DFT results

* CdZnGa4O8 (space group C2/m), +0.5% biaxial strain in the (001) plane: GGA-PBE V/N 11.4 Å³ per atom